Within DFT (PBEsol), a neutral Se-on-S antisite (next to 1 Nb and 2 W) in a sheet of NbS2Se2W (36-atom cell) is found to have an electronic DOS in a window of about ±0.4 eV centered on the Fermi energy of 0.478 states/eV per atom.
Within DFT (PBEsol), Pb substituting for Ta in HfTaMoSi6 (P2) (1 in 4) is found to have a lattice parameter a of 4.781 angstrom, a unit-cell parameter b of 6.683 angstrom, a cell parameter along the c axis of 4.782 angstrom, an average nearest-neighbor distance at the 10-coordinate dopant site of 2.879 angstrom and an atomic volume change ΔΩ/Ω_0 of 2.898 %.